Calculated properties

OH adsorbed on amorphous Si2N2O with 1.7 NH2, 3.4 OH and 3.4 NH per nm² (adsorbed as the whole molecule, 0.85 per square nanometre) was studied in RPBE-D3//r2SCAN+rVV10 (remark: not checked against measurements; one small patch, and a learned potential made the glass; the surface is metastable, as it has a lower form; a bond of the surface opens), where its ΔE$_{ads}$ (negative means binding) equals -2.22 eV.

A Ga atom (neighbours O at 1.82, 1.89, 1.98 and 2.05 Å; H at 1.66 Å; nearest metal Ga at 2.98 Å; 1.66 Å from the defect) at an O vacancy holding one H (charge +1; as H on metal; the missing O was bonded to 3 In and 1 Ga; nearest metals Ga at 1.9 Å, In at 2.2 Å, In at 2.5 Å, In at 2.8 Å and In at 3.2 Å) in amorphous ternary oxide containing indium and gallium in a mole ratio of 1 to 1 was studied in r²SCAN (remark: not checked against measurements; a learned potential made the glass; without the cell's charged background, about 0.2 eV higher per unit of positive charge; with the core hole its sign may differ), where its ΔE$_{B}$(Ga 1s, initial state) with respect to the pristine-film Ga average equals 0.20 eV and its initial-state Ga 1s core-level shift (CLS) from the same atom's binding energy in the pristine structure equals 0.40 eV.

the reaction Rh(MeCp)(chd)* + O* → Rh(cyclo[C(CH2)CHCHCHCH])(chd)* + OH* on Rh(211) (chd: 1,3-cyclohexadiene) was studied in optB88-vdW//rev-vdW-DF2 (remark: this method puts whole depositions too far uphill; a bond is so stretched that an adsorbate may be little more than its pieces), where its reaction energy E$_{rxn}$, non-interacting separate adsorbates equals -1.67 eV.

Sn on the Ru site in Al1 Ru1 (#221) was studied in RPBE (remark: not checked against measurements; may not be converged with the cell's size), where its defect formation energy relative to the lowest-energy Sn site at the Ru-rich limit where a native defect becomes spontaneous equals 1.86 eV, its defect formation energy relative to the lowest-energy Sn site at the Al-rich limit where a native defect becomes spontaneous equals 0.00 eV and its formation energy relative to the most stable Sn site, at the midpoint of the chemical potential range equals 0.82 eV.